First-principles data

We ran DFT-HSE06 on C4H8N2O4 (Pbca) and found that its theoretical band gap is 6.4 eV.